Simulation summary

TiTa<sub>5</sub>C<sub>5</sub> (C2/m), anion: C by DFT (r2SCAN) -> energy change on hydrolysis to give CH<sub>4</sub> -1.82 eV per H₂O